First-principles data

formula & space group & system & functional & result & experiment \\
\hline
trigonal Sn$_{2}$Pd$_{2}$Mg & P$\bar{3}$m1, No. 164 & - & r²SCAN, from the optical spectrum & ħω_p (Drude) 4.83 eV & - \\
rhombohedral Ca$_{2}$PI & R$\bar{3}$m, No. 166 & - & DD-r²SCANH with spin-orbit coupling & difference between the lowest direct and fundamental band gaps (E$_{dir}$ − E$_{g}$) in DD-r2SCANH 0.35 eV & - \\
BaCaTi2O6 & Pmm2 & - & r2SCAN & ρ$_{calc}$ 4.95 g/cm^3; energy relative to the most stable decomposition products 30 meV/atom; crystal binding energy relative to isolated atoms 6.45 eV/atom & - \\
Ba3Pd6In5 & Immm & - & r2SCAN & V/N 24.0 Å³/atom & - \\
tetragonal Sn$_{2}$Ni$_{6}$Sb & I4mm, No. 107 & - & r²SCAN+rVV10 & net spin moment 0.00 μ_B/atom & - \\
inverse spinel SnMg$_{2}$O$_{4}$ & Imma, No. 74 & temperature: 300 & HSE06 & lattice thermal conductivity along the most conductive direction at 300 K from the Boltzmann transport equation with HSE06 28.16 W/(m·K); mean phonon thermal conductivity κ$_{ph}$ at 300 K for isotopically pure material (Boltzmann transport, HSE06) 23.65 W/(m·K); four-phonon scattering fraction for heat-carrying phonons at 300 K (BTE, HSE06) 2.6 %; κ-weighted median phonon MFP (HSE06, BTE, 300 K) 128.1 nm; κ$_{lat}$ (a axis, 300 K, HSE06 BTE) 20.51 W/(m·K); lattice contribution to the thermal conductivity along b at 300 K (Boltzmann transport, HSE06 hybrid functional) 28.16 W/(m·K) & - \\
tetragonal Pt$_{2}$Sc$_{2}$Li & P4/mbm, No. 127 & - & r2SCAN & formation energy per atom -1.01 eV/atom & - \\
orthorhombic ordered Mg$_{0.75}$Cd$_{0.25}$O & Pmn2$_{1}$, No. 31 & - & r²SCAN+rVV10 & theoretical energy band gap 2.74 eV & - \\
hexagonal CdBaOTe & P6$_{3}$mc, No. 186 & - & PBEsol, with HSE06's band energies & acoustic phonon contribution to electron resistivity (to the nearest 5%) 5 %; electron momentum scattering time 25 fs; electron mobility along the highest-mobility axis (full matrix elements) 210 cm² V⁻¹ s⁻¹; absolute value of the Seebeck coefficient S at n = 10¹⁸ cm⁻³ (n-type, same model) 280 μV/K; conduction-band density-of-states mass from the HSE06 band structure 0.23 m₀; percentage of hole resistivity due to acoustic phonon scattering (rounded to the nearest 5%) 5 % & - \\
orthorhombic PtTa & Pmma, No. 51 & - & r2SCAN & spin polarization of the current (negative for minority spin) 0.00 %; smallest principal value of the plasma frequency tensor 3.66 eV; plasma frequency maximized over polarization directions 6.71 eV; ρλ figure of merit 12.2 10⁻¹⁶ Ω m²; minimum ρλ over the transport axes 7.3 10⁻¹⁶ Ω m²; ρλ along the worst axis 21.7 10⁻¹⁶ Ω m² & - \\
Mg2Cd3TeS4 & I-4m2 & - & HISS & band gap calculated with HISS 2.07 eV; theoretical difference between the lowest direct and fundamental band gaps (E$_{dir}$ − E$_{g}$) in HISS 0.16 eV & - \\
β-FeBiO$_{3}$ & Pnma, No. 62 & - & harmonic phonons (r²SCAN+U, with PBEsol+U's Born charges) & lowest q = 0 optical phonon wavenumber at the r2SCAN+U level (negative for an unstable mode) -24 1/cm; r2SCAN+U maximum zone-center phonon frequency without the nonanalytic correction 616 1/cm; r2SCAN+U frequency of the lowest cell-doubling zone-boundary phonon (imaginary modes listed as negative) -40 1/cm; frequency of the most unstable phonon mode from r²SCAN+U (negative, or 0 if all modes are stable) -40 1/cm; maximum phonon frequency (r2SCAN+U) 617 1/cm & FeBiO3 (R3c): highest zone-centre phonon 598.84 cm⁻¹ (E mode, highest Raman-active mode) \\